Calculations on Al3BP4 [R3m] (on the lattice of Al3BAs4) with SCAN yield a me* of 0.19 m_e. With mBJ, we obtain for MnZnS2 [Cm] a me* of 1.39 m_e.